Computed values

| compound | case | method | remark | shortest distance from Al to F [Å] | mean change in the bond vectors far from the dopants [Å] |
|---|---|---|---|---|---|
| a free-standing (110) film of 6 cation layers cut from rutile (P42/mnm) TiO2 | 2×1 cell, bare, doped with 1 Al for Ti and 1 F for O per 38 Å² cell, dopants in the second cation layer | r2SCAN+rVV10 | not checked against measurements | 4.12 | 0.02 |